Simulation summary

DFT-r2SCAN gives Co6ZnIn5 [#65] a plasma frequency of 3.20 eV, a rms Fermi velocity of 4.06 ×10⁵ m/s, a resistivity times mean free path of 21.0 ×10⁻¹⁶ Ω m², a lowest plasma frequency of 2.52 eV, a highest plasma frequency of 3.55 eV and a resistivity times mean free path along best axis of 17.7 ×10⁻¹⁶ Ω m².
DFT-r2SCAN predicts that IrPd3Ga4 [R3] has a plasma frequency of 4.14 eV, a rms Fermi velocity of 5.00 ×10⁵ m/s, a resistivity times mean free path of 14.9 ×10⁻¹⁶ Ω m², a lowest plasma frequency of 3.70 eV, a highest plasma frequency of 4.91 eV and a resistivity times mean free path along best axis of 11.2 ×10⁻¹⁶ Ω m².
DFT-r2SCAN gives La6C3F2 [#12] a plasma frequency of 3.35 eV, a rms Fermi velocity of 4.63 ×10⁵ m/s, a resistivity times mean free path of 21.0 ×10⁻¹⁶ Ω m², a lowest plasma frequency of 2.63 eV, a highest plasma frequency of 3.68 eV and a resistivity times mean free path along best axis of 17.6 ×10⁻¹⁶ Ω m².
DFT-r2SCAN gives Ti4Mn5Al [#123] a plasma frequency of 3.95 eV, a rms Fermi velocity of 3.18 ×10⁵ m/s, a resistivity times mean free path of 11.0 ×10⁻¹⁶ Ω m², a lowest plasma frequency of 2.10 eV, a highest plasma frequency of 4.60 eV and a resistivity times mean free path along best axis of 8.23 ×10⁻¹⁶ Ω m².
DFT-r2SCAN gives Ca3Ga4Ge4 [C2/m] a plasma frequency of 3.32 eV, a rms Fermi velocity of 5.92 ×10⁵ m/s, a resistivity times mean free path of 29.5 ×10⁻¹⁶ Ω m², a lowest plasma frequency of 2.28 eV, a highest plasma frequency of 4.24 eV and a resistivity times mean free path along best axis of 21.3 ×10⁻¹⁶ Ω m².
r2SCAN+rVV10 gives Ba3La3MgSe8 [R-3m] a plasma frequency of 2.03 eV, a rms Fermi velocity of 4.38 ×10⁵ m/s, a resistivity times mean free path of 52.3 ×10⁻¹⁶ Ω m², a lowest plasma frequency of 2.02 eV, a highest plasma frequency of 2.06 eV and a resistivity times mean free path along best axis of 50.6 ×10⁻¹⁶ Ω m².
DFT-r2SCAN predicts that NbMnPt2 [#123] has a plasma frequency of 4.08 eV, a rms Fermi velocity of 6.07 ×10⁵ m/s, a resistivity times mean free path of 20.1 ×10⁻¹⁶ Ω m², a lowest plasma frequency of 3.81 eV, a highest plasma frequency of 4.58 eV and a resistivity times mean free path along best axis of 17.7 ×10⁻¹⁶ Ω m².
r2SCAN+rVV10 gives KAg2Sb2 [#12] a plasma frequency of 3.77 eV, a rms Fermi velocity of 7.04 ×10⁵ m/s, a resistivity times mean free path of 24.9 ×10⁻¹⁶ Ω m², a lowest plasma frequency of 3.21 eV, a highest plasma frequency of 4.06 eV and a resistivity times mean free path along best axis of 21.0 ×10⁻¹⁶ Ω m².
DFT-r2SCAN predicts that Ba2AuSn [#123] has a plasma frequency of 4.00 eV, a rms Fermi velocity of 6.08 ×10⁵ m/s, a resistivity times mean free path of 19.9 ×10⁻¹⁶ Ω m², a lowest plasma frequency of 2.40 eV, a highest plasma frequency of 4.59 eV and a resistivity times mean free path along best axis of 15.3 ×10⁻¹⁶ Ω m².
DFT-r2SCAN predicts that Ir2PtB2 [I4/mmm] has a plasma frequency of 6.49 eV, a rms Fermi velocity of 6.89 ×10⁵ m/s, a resistivity times mean free path of 8.57 ×10⁻¹⁶ Ω m², a lowest plasma frequency of 1.68 eV, a highest plasma frequency of 7.86 eV and a resistivity times mean free path along best axis of 5.88 ×10⁻¹⁶ Ω m².
DFT-r2SCAN predicts that Pd3PtAl4 [#146] has a plasma frequency of 3.60 eV, a rms Fermi velocity of 5.64 ×10⁵ m/s, a resistivity times mean free path of 22.7 ×10⁻¹⁶ Ω m², a lowest plasma frequency of 3.50 eV, a highest plasma frequency of 3.81 eV and a resistivity times mean free path along best axis of 20.8 ×10⁻¹⁶ Ω m².
DFT-r2SCAN predicts that SnMoO4 [#109] has a plasma frequency of 1.02 eV, a rms Fermi velocity of 1.96 ×10⁵ m/s, a resistivity times mean free path of 99.3 ×10⁻¹⁶ Ω m², a lowest plasma frequency of 0.66 eV, a highest plasma frequency of 1.16 eV and a resistivity times mean free path along best axis of 78.8 ×10⁻¹⁶ Ω m².
DFT-r2SCAN predicts that Ce8MnS17 [#12] has a plasma frequency of 0.40 eV, a rms Fermi velocity of 0.52 ×10⁵ m/s, a resistivity times mean free path of 195 ×10⁻¹⁶ Ω m², a lowest plasma frequency of 0.17 eV, a highest plasma frequency of 0.48 eV and a resistivity times mean free path along best axis of 126 ×10⁻¹⁶ Ω m².
DFT-r2SCAN gives PdAu [P2/m] a plasma frequency of 5.68 eV, a rms Fermi velocity of 5.73 ×10⁵ m/s, a resistivity times mean free path of 10.9 ×10⁻¹⁶ Ω m², a lowest plasma frequency of 5.00 eV, a highest plasma frequency of 6.50 eV and a resistivity times mean free path along best axis of 7.27 ×10⁻¹⁶ Ω m².
DFT-r2SCAN gives TiRhPtIn [#119] a plasma frequency of 2.29 eV, a rms Fermi velocity of 4.14 ×10⁵ m/s, a resistivity times mean free path of 42.4 ×10⁻¹⁶ Ω m², a lowest plasma frequency of 1.78 eV, a highest plasma frequency of 3.06 eV and a resistivity times mean free path along best axis of 25.8 ×10⁻¹⁶ Ω m².
r2SCAN+rVV10 predicts that TlOsOBr4 [C2/m] has a plasma frequency of 2.26 eV, a rms Fermi velocity of 3.78 ×10⁵ m/s, a resistivity times mean free path of 41.6 ×10⁻¹⁶ Ω m², a lowest plasma frequency of 0.85 eV, a highest plasma frequency of 3.49 eV and a resistivity times mean free path along best axis of 19.4 ×10⁻¹⁶ Ω m².
DFT-r2SCAN gives AuSb2As [#166] a plasma frequency of 9.00 eV, a rms Fermi velocity of 13.2 ×10⁵ m/s, a resistivity times mean free path of 8.53 ×10⁻¹⁶ Ω m², a lowest plasma frequency of 8.95 eV, a highest plasma frequency of 9.11 eV and a resistivity times mean free path along best axis of 8.49 ×10⁻¹⁶ Ω m².
DFT-r2SCAN predicts that Cr3Al [#223] has a plasma frequency of 1.75 eV, a rms Fermi velocity of 2.13 ×10⁵ m/s and a resistivity times mean free path of 36.4 ×10⁻¹⁶ Ω m².
DFT-r2SCAN predicts that YFe11Si [#12] has a plasma frequency of 3.47 eV, a rms Fermi velocity of 3.06 ×10⁵ m/s, a resistivity times mean free path of 16.1 ×10⁻¹⁶ Ω m², a lowest plasma frequency of 3.31 eV, a highest plasma frequency of 3.73 eV and a resistivity times mean free path along best axis of 14.4 ×10⁻¹⁶ Ω m².
DFT-r2SCAN gives MgMnAu4 [#123] a plasma frequency of 5.52 eV, a rms Fermi velocity of 7.98 ×10⁵ m/s, a resistivity times mean free path of 14.0 ×10⁻¹⁶ Ω m², a lowest plasma frequency of 4.02 eV, a highest plasma frequency of 6.14 eV and a resistivity times mean free path along best axis of 11.4 ×10⁻¹⁶ Ω m².
DFT-r2SCAN gives Mg3Pt [P63/mmc] a plasma frequency of 6.02 eV, a rms Fermi velocity of 7.62 ×10⁵ m/s, a resistivity times mean free path of 11.1 ×10⁻¹⁶ Ω m², a lowest plasma frequency of 5.94 eV, a highest plasma frequency of 6.06 eV and a resistivity times mean free path along best axis of 10.5 ×10⁻¹⁶ Ω m².
DFT-r2SCAN gives Hf2TaIr [#123] a plasma frequency of 4.74 eV, a rms Fermi velocity of 4.59 ×10⁵ m/s, a resistivity times mean free path of 11.2 ×10⁻¹⁶ Ω m², a lowest plasma frequency of 2.99 eV, a highest plasma frequency of 5.41 eV and a resistivity times mean free path along best axis of 8.76 ×10⁻¹⁶ Ω m².
DFT-r2SCAN predicts that Ba2Ni2Au [#71] has a plasma frequency of 3.01 eV, a rms Fermi velocity of 3.55 ×10⁵ m/s, a resistivity times mean free path of 21.4 ×10⁻¹⁶ Ω m², a lowest plasma frequency of 1.73 eV, a highest plasma frequency of 3.79 eV and a resistivity times mean free path along best axis of 13.0 ×10⁻¹⁶ Ω m².
DFT-r2SCAN gives Mn4Ni5Si3 [Amm2] a plasma frequency of 1.97 eV, a rms Fermi velocity of 1.98 ×10⁵ m/s, a resistivity times mean free path of 28.1 ×10⁻¹⁶ Ω m², a lowest plasma frequency of 1.78 eV, a highest plasma frequency of 2.15 eV and a resistivity times mean free path along best axis of 23.5 ×10⁻¹⁶ Ω m².